Zr6CuIn (space group Pm-3) by PBEsol => formation energy -0.15 eV/atom
YZr$_{2}$Ni$_{2}$ (space group No. 139) by LDA (remark: doubtful: it includes the strain energy of another functional's geometry) => formation energy -0.22 eV/atom
ordered Sn$_{0.75}$Ge$_{0.25}$Te (space group No. 6) by rVV10 => formation energy -0.22 eV/atom
CdInAlSe$_{3}$Te (space group No. 1) by r²SCAN => formation energy -0.77 eV/atom
SrPdAu$_{4}$ (space group No. 216) by LAK => formation energy -0.46 eV/atom
Au$_{2}$NiAg$_{3}$In$_{2}$ (space group No. 21) by SevenNet-0 (machine-learned potential) => formation energy -0.07 eV/atom
TiRhPt (space group No. 44) by MS-PBEl => formation energy -0.74 eV/atom
CaPt$_{2}$Zn$_{3}$ (space group No. 191) by LDA => formation energy -0.64 eV/atom